Compound & Symmetry & Theory & Minimum atomic pair distance r_min [Å] \\
\hline
W5Ta & P2/m, no. 10 & DFT (LDA) & 2.687 \\